Simulation summary

Task: estimate the DFT-PBEsol result for the GaIn3Te4 (010) surface (space group P-1) (13.9-Å-thick slab).
Answer: surface energy 0.4 J/m²

Q: What does DFT (LDA) give for a nanosheet of MoWO6 (space group Pm) (2 ML) (remark: doubtful)?
A: The ionization potential is 8.0 eV.

Task: estimate the HSE03 result for As substituting for S in a sheet of Cu2WS4 (6.25% As).
Answer: theoretical widest gap near the Fermi level 1.150 eV, theoretical gap between filled and empty levels 0.796 eV, net spin moment of the cell 1 μB and largest spin moment on one atom 0.253 μB

Q: What does DFT-PBEsol give for a neutral lithium interstitial in ecandrewsite (TiZnO3) (40-atom host supercell)?
A: The largest shift of a host atom is 0.335 Å.